r²SCAN+rVV10 predicts that K2GaAs2 [P21/c] has a d_NN(Ga–As) of 2.37 Å and a d_NN(K–As) of 3.22 Å.

r²SCAN+rVV10 gives Nb2RhSe6 [C2/m] an electronic DOS at the Fermi energy of 0.30 per eV per atom.

r2SCAN predicts that Hf2ZrAl [P4/mmm] has an orbital-resolved DOS at E_F for Hf 5d (eV⁻¹ per Hf atom) of 0.79, an orbital-resolved DOS at E_F for Zr 4d (eV⁻¹ per Zr atom) of 0.95 and an orbital-resolved DOS at E_F for Al 3p (eV⁻¹ per Al atom) of 0.22.

r2SCAN predicts that CuHf4S8 [F-43m] (remark: metallic, and in good metals electrons carry most of the heat) has a Pugh ratio (K/G) of 1.99, a longitudinal elastic wave velocity (v_l) of 4.34 km/s, a transverse speed of sound of 2.38 km/s, a v_m of 2.65 km/s, a characteristic Debye temperature Θ of 285 K and an amorphous limit of the lattice thermal conductivity of 0.66 W/(m K).